{"compound": "V5S8(010) surface", "space_group": "C2/m", "method": "r2SCAN", "surface energy per unit area [J/m2]": 0.67}
{"compound": "CuSF(012) surface", "space_group": "P-1", "method": "r2SCAN", "surface energy per unit area [J/m2]": 0.34}
{"compound": "CsAlO2", "space_group": "I4/mmm", "system": "(310) surface", "method": "r2SCAN", "surface energy per unit area [J/m2]": 0.74}
{"compound": "Fe3Ni(221) surface", "space_group": "P4/mmm", "method": "r2SCAN", "surface energy per unit area [J/m2]": 2.55}
{"compound": "YTa2O5N(010) surface", "space_group": "Pc", "method": "r2SCAN", "surface energy per unit area [J/m2]": 1.83}
{"compound": "K2NbSbO6", "space_group": "Fm-3m", "system": "(100) surface", "method": "r2SCAN", "surface energy per unit area [J/m2]": 1.05}
{"compound": "La5Si3O13", "space_group": "P63/m", "system": "(10-10) surface", "method": "r2SCAN", "surface energy per unit area [J/m2]": 0.53}
{"compound": "CsRbZrTe3(20-1) surface", "space_group": "P21/c", "method": "r2SCAN", "remark": "perhaps lowered by a distortion", "surface energy per unit area [J/m2]": 0.25}
{"compound": "Ba4ZnGa12Ge4P6(211) surface", "space_group": "I-43m", "method": "r2SCAN", "remark": "may be polar", "surface energy per unit area [J/m2]": 0.86}
{"compound": "PdSbAs(210) surface", "space_group": "P213", "method": "r2SCAN", "surface energy per unit area [J/m2]": 0.94}
{"compound": "BaSn3S4(10-11) surface", "space_group": "R3", "method": "r²SCAN+rVV10", "surface energy per unit area [J/m2]": 0.39}
{"compound": "NiAlSi(111) surface", "space_group": "Cmce", "system": "nonmagnetic calculation", "method": "r2SCAN", "surface energy per unit area [J/m2]": 1.46}